According to r²SCAN+rVV10, Al(100) grown on HfSiO4(101), lattice match 3 (remark: this method failed a lab check: work of separation) has a work of separation (WoS) of 1.25 J m⁻².

At the r2SCAN level, TaPt2Be (P4/mmm) shows a shear modulus of 121 GPa and a Young's modulus E of 312 GPa.

At the r²SCAN+rVV10 level, P-3m1 HfSe2(0001) on C2/c Ta2O5(110) shows a work of separation (WoS) of 0.413 J m⁻², a minimum distance across the interface d_min of 2.91 Å and an interface dipole (ID) of -0.896 eV.

According to r²SCAN+rVV10 with HSE06 band edges, the CaO(100)/Cu3TaSe4(100) interface has a valence-band edge of the film above that of the substrate of -0.978 eV and a conduction-band edge of the film above that of the substrate of 1.94 eV.

According to r2SCAN, HSeY (P6_3/mmc, hexagonal) has a bulk modulus K of 86 GPa.

At the r²SCAN+rVV10 level, MgAl2O4(110) grown on Bi2Al4O9(010), lattice match 2 shows a work of separation (WoS) of 0.690 J m⁻², a minimum distance across the interface d_min of 1.89 Å and an interface dipole (ID) of 0.928 eV.

At the r²SCAN+rVV10 with HSE06 band edges level, the CdCl2(0001)/MoSe2(0001) interface shows a valence-band edge of the film above that of the substrate of -3.43 eV and a conduction-band edge of the film above that of the substrate of 0.0317 eV.

According to r²SCAN+rVV10 with HSE06 band edges, a Ru5Si3(010) contact to CaHI(001) (remark: this method failed a lab check: a barrier's change between two metals on one substrate) has an electron injection barrier of 1.06 eV and a hole injection barrier of 2.86 eV.

According to r2SCAN, Hf3CP (Cmcm) has a magnetic moment per atom of 0.0 μB/atom.

According to r²SCAN+rVV10 with HSE06 band edges, the NaBr(100)/Ba2PdF6(100) interface has a valence-band edge of the film above that of the substrate of 0.156 eV and a conduction-band edge of the film above that of the substrate of 1.47 eV.

According to r2SCAN, the interface between Au and InAlP2(110) has an interfacial energy γ of 0.469 J m⁻².

According to r2SCAN, Cs3ScNb2O8 (P-3m1) has a shear modulus of 23 GPa and a Young's modulus E of 59 GPa.